Simulation summary

Within revTPSS, Al3InNPAs2 (Pmm2, no. 25) (remark: doubtful: it includes the strain energy of another functional's geometry) is found to have a mixing enthalpy with respect to Pmm2 In4NPAs2 and Pmm2 Al4NPAs2 of -9.172 meV/atom.
A neutral Mg vacancy in SrMg2Ir4Si4 (I-42m) (33-atom cell) was studied in DFT-PBEsol, where its DOS near EF (about ±0.4 eV) equals 0.397 states/eV per atom.
Within DFT-PBEsol, a neutral arsenic-on-copper antisite (4-fold site) in La2Cu3AuAs4 (P-4m2, no. 115) (40-atom cell) is found to have a DOS near EF (about ±0.4 eV) of 0.349 states/eV per atom.
the (110) half-Heusler TiRhSb surface (8.6 Å film) was studied in BEEF-vdW, where its EA equals 4.25 eV.
Within DFT-PBEsol, the (001) Au4Cu4Sn surface (I4/m, no. 87) (6.5 Å film) (remark: doubtful) is found to have a DOS near EF (about ±0.2 eV) of 0.422 states/eV per atom.
Within hybrid DFT (HSE06), the (010) MnP-type tungsten phosphide surface (8.1 Å film) is found to have a DOS near EF (about ±0.2 eV) of 0.443 states/eV per atom.
A sheet of Hf3S3Se2Te was studied in SCAN+rVV10, where its IP equals 5.76 eV.
Within DFT (r2SCAN), AgInSeTe (R3m, no. 160) is found to have a DOS near EF (about ±0.2 eV) of 0.244 states/eV per atom and a Fermi velocity averaged over the Fermi surface of 3.242 10⁵ m/s.